Computed values

compound & symmetry & method & result \\
\hline
H2 O3 Si2 & No. 150 & r²SCAN+rVV10 & STH binding energy 1.02 eV; ε$_{STH}$ − ε$_{VBM}$ 3.45 eV \\
Ag1 Cs2 F6 Rh1 & No. 225 & DFT-r2SCAN & total magnetic moment per atom 0.00 Bohr magnetons per atom \\
Li3 Ta1 Te4 & No. 215 & derived from HSE06, and from the study of doping limits (r²SCAN+rVV10, against HSE06's band edges) & Fermi energy range ΔE$_{F}$ between the two doping limits 1.39 eV \\
Ga3 Li1 O5 & No. 8 & DFT-r2SCAN & density 5.51 g/cm³; cohesion energy 4.73 eV per atom \\
Ni2 Sb2 Te1 (0001) surface & No. 186 & RPBE & C adsorption energy (RPBE) 3.93 eV; *CH$_{3}$ adsorption energy ΔE from RPBE 1.02 eV; DFT-RPBE adsorption energy of atomic carbon minus that of CH$_{3}$ 2.91 eV \\
Al1 H2 O6 P2 Rb1 & No. 164 & DD-r²SCANH with spin-orbit coupling & theoretical E$_{gap}$ 8.81 eV \\
Zr4Al3Ge & Pmm2 & DFT-r2SCAN & total magnetic moment per atom 0.00 Bohr magnetons per atom \\
N1 O1 Ta1 (010) surface & No. 29 & DFT-r2SCAN & ionization potential 6.68 eV \\